First-principles data

r2SCAN gives an O atom (bonded to 1 Ga and 2 Zn at 1.81 to 1.92 Å) in amorphous Ga-Zn mixed oxide with a molar Ga-to-Zn ratio of 2:1 (pristine, quenched model 7) (remark: such values missed their lab check; a learned potential made the glass) a quadrupole coupling C_Q of ¹⁷O of 5.73 MHz and a field-gradient asymmetry η of 0.52.
r2SCAN+rVV10 gives a single Sn adatom on Mo(110), with half a layer of O in threefold hollows (2×1) (unreacted with the surface) (remark: this method missed its lab check) a binding energy against the free atom (positive if bound) of 3.58 eV.
r2SCAN on HSE06 geometries predicts that a nearest-neighbor In_Ga–Mn_Ga pair in wurtzite GaN (charge 0, spin 2, about Cs symmetry, nucleus: Ga with 4 N at 1.94 to 1.95 Å, 3.15 Å from the atom with the most spin, mean of 2 alike) (remark: the isotropic part lacks core polarization; in a test radical the isotropic part was over 25% off the all-electron value) has an isotropic ⁶⁹Ga hyperfine coupling a of 17.8 MHz and an axial ⁶⁹Ga hyperfine coupling b (A∥ = a + 2b) of 0.90 MHz.
PBEsol ΔSCF on r2SCAN+rVV10 geometries predicts that a Si atom (bonded to 3 Cl and Si) of intact adsorbed Si2Cl6 on dimerized Si(100) (2×1) fully covered by NH2/H pairs, one per dimer, with the NH2 groups in line along one side of the row (surface coverage 0.85 nm⁻²) (remark: its lab check passed, but had no case like this) has a core-level Si 2p3/2 binding energy (from the vacuum level of the adsorbate-free surface, calibrated to one measured line) of 106.22 eV and a core-level Si 2p3/2 binding-energy shift (relative to the substrate's own line) of 2.83 eV.
harmonic transition-state theory on rev-vdW-DF2 gives SiH(a) → H(a) + Si(a) on the Ru(0001) surface predosed with fluorine to a coverage of 11.8 atoms/nm² (surface cell area 1.02 nm²) (remark: this method missed its lab check on clean surfaces' barriers; only an estimate, as no saddle converged) a log10 of the backward rate constant in s⁻¹ (300 °C, per site at unit coverages) of 7.7.
DD-r2SCAN gives Bi_Zn in zincite (ZnO) (spin magnetic moments of 0 and 1 μB in charge states +3 and +2, respectively) (remark: one vibration describes it poorly; such values missed their lab check) a Huang Rhys factor (charge +3, from the geometry of charge +2) of 35, an effective phonon energy (charge +3, along the +3/+2 configuration coordinate) of 28 meV, a Huang Rhys factor (charge +2, from the geometry of charge +3) of 37, an effective phonon energy (charge +2, along the +3/+2 configuration coordinate) of 29 meV and an emission width at 0 K (electron capture at charge +3) of 0.37 eV.
r2SCAN gives a nearest-neighbor Mg_In–Si_In pair in bixbyite In2O3 (space group Ia-3) (charge 0, C1 symmetry, local vibrational mode: the 3rd highest of 6 found about its light atoms) (remark: its lab check passed, but had no case like this; the structure may be metastable in r2SCAN; further local modes may be missing) a harmonic wavenumber of 745 cm-1, a harmonic wavenumber (³⁰Si in place of ²⁸Si at the defect's Si) of 737 cm-1 and a harmonic wavenumber (¹⁸O in place of ¹⁶O at an O 1.69 Å from the defect's Si) of 724 cm-1.
RPBE ΔSCF on r2SCAN+rVV10 geometries predicts that a C atom (bonded to 3 H and O; one of 3 alike) of intact adsorbed Si(nPr)(OMe)3 on TiN(100) (clean surface) (surface coverage 0.56 nm⁻²) (remark: its lab check passed, but had no case like this; the hole is probably overscreened in this small cell) has a core-level C 1s binding energy (from the Fermi level, calibrated to one measured line) of 287.40 eV.
harmonic transition-state theory on optB88-vdW//rev-vdW-DF2 gives the reaction SiCl2CH3* → SiClCH3* + Cl* on Ni/Si-terminated NiSi(010) (axes b < a < c) (remark: the same calculation in rev-vdW-DF2 missed its lab check on barriers) a log10 of the forward rate constant in s⁻¹ (200 °C) of 8.8, a log10 of the forward rate constant in s⁻¹ (300 °C) of 9.5, a log10 of the forward rate constant in s⁻¹ (400 °C) of 9.9 and a log10 of the backward rate constant in s⁻¹ (300 °C, per site at unit coverages) of 4.7.
r2SCAN+rVV10 predicts that a short-circuited RuAl(110)/Hf0.5Zr0.5O2(001)/RuAl(110) capacitor with a ferroelectric Pca2_1 film (8 cation planes thick, ordered alloy, CsCl-type RuAl strained to fit the film, abrupt single-domain model, polarization counted from cubic fluorite, with 1/2 O added and 1/2 H added for each outermost cation at its top interface, polarized away from the top interface, planes counted from the interface that the polarization points away from) (remark: not checked against measurements) has an out-of-plane polar cation-anion offset in cation plane 1 of 0.31 Å, an out-of-plane polar cation-anion offset in cation plane 2 of 0.28 Å, an out-of-plane polar cation-anion offset in cation plane 3 of 0.29 Å, an out-of-plane polar cation-anion offset in cation plane 4 of 0.29 Å, an out-of-plane polar cation-anion offset in cation plane 5 of 0.30 Å and an out-of-plane polar cation-anion offset in cation plane 6 of 0.30 Å.
ωB97M-V/C-PCM//B3LYP-D4 predicts that the aqueous cleavage of the Si-O bond of SiF2-O in the ring SiF2O(SiH2O) (a cluster model of strained SiO2) by F⁻ (3 additional explicit H₂O, etchant at 1 mol L⁻¹, associative reaction path) (remark: this method missed its lab check; the change with temperature is unreliable; rough, as its top isn't a saddle) has a log10 of the Eyring rate per bond in s⁻¹ (80 °C, 1 mol/L of etchant) of 5.8.
optB88-vdW on rev-vdW-DF2 geometries predicts that an ordered monolayer of the carboxylic acid C5H10O2 (R-COOH → RCOO* + ½ H2, R = butyl) on clean Ta(110) (packing density 5.21 molecules/nm², 2 per supercell) (remark: this kind of calculation missed its lab check; such changes were mostly too negative; noisy by about 0.05 eV; a carboxylate has bent over, and binds through its carbon too) has a change in work function on coating of -1.24 eV.
HSE06 (relaxed in HSE06) predicts that interstitial H in amorphous In-Si oxide (In:Si = 14:1) (152-atom sample no. 3) (remark: a learned potential made the glass; not checked against measurements; the RPA puts such levels lower in energy; the trap may ionise in a larger cell) has a transition level below conduction band (+1/-1, between each charge's most stable site) of -0.86 eV.
ωB97M-V/SMD//B3LYP-D4 predicts that Si–Si bond rupture in aqueous medium with HF2⁻ as the etching species (silicon represented by the cluster Si(SiH3)F2–SiH3) (without additional explicit water molecules, etchant 1 mol L⁻¹, associative route) (remark: this method missed its lab check; no saddle was found, so a constrained structure stands in for it; with so few waters the separated reactants lie too high, so the etchant seems too reactive) has an electronic energy of the first transition state relative to the separated reactants (Si-F forms) of -21.9 kJ/mol.
r2SCAN on r2SCAN+rVV10 geometries predicts that a surface O atom (bonded to 3 Hf, and to Mg of the adsorbate; 0.6 Å below the adsorbate-free surface's top heavy atom; one of 2 alike) beside intact adsorbed MgCp2 on clean m-HfO2(-111) (surface coverage 0.76 nm⁻²) (remark: partly dissociated, with a bond stretched by over 18%) has a Bader charge of O (ground state) of -1.41 e, a Bader charge of O (with the core hole, counting its charge) of -0.85 e and a range of the initial-state O 1s shifts over the like atoms (highest less lowest) of 0.33 eV.
LAK on r2SCAN geometries predicts that a Ga atom (bonded to 4 O; 1.93 Å from the defect) at an O vacancy (charge +2; the missing O was bonded to 1 In, 2 Ga and 1 Zn; nearest metals Ga at 1.9 Å, Zn at 2.2 Å, In at 2.3 Å, Ga at 2.4 Å and Ga at 3.5 Å) in amorphous InGaZnO_x (In/Ga/Zn molar ratio 1/4/1) (remark: such values missed their lab check; a learned potential made the glass; includes a lasting rearrangement of the glass) has a quadrupole coupling C_Q of ⁷¹Ga of -16.4 MHz.